Crystal, Symmetry, Theory, Result
rhombohedral Ca3O12Ta2Zr2, "R3, rhombohedral", HSE, computed direct band gap 5.04 eV; ρ 5.69 g cm⁻³
orthorhombic germanous chloride, "Pnma, orthorhombic", HSE, computed direct band gap 3.98 eV